Computed values

Crystal; System; Functional; Remark; Length of the breaking Al-I bond in the transition state [Å]; Modulus of the imaginary harmonic frequency of the transition structure on a rigid slab [cm^-1]; q_Bader(ads) at the TS [e]; ZPE(TS) − ZPE(reactant state) [eV]
reaction Al(iPr-amd)I2* → Al(iPr-amd)I* + I* on Al/Co-terminated CoAl(110); iPr-amd: N,N'-diisopropylacetamidinate; rev-vdW-DF2; the program warned about an electronic state; 3.58; 21; 0.21; -0.01
the reaction AlCpI* → Al(Cp)* + I* on Al/Rh-terminated RhAl(110); -; rev-vdW-DF2; the barrier may be far too high, as the path may not begin at the reactant's lowest pose; 2.75; 27; 0.52; 0.00